Calculated properties

rhombohedral MgZnGe₂O₆ (R3), In_Mg center, 1 in 4 by DFT-PBEsol -> calculated widest gap near the Fermi level 2.158 eV, calculated gap between filled and empty levels 0.000 eV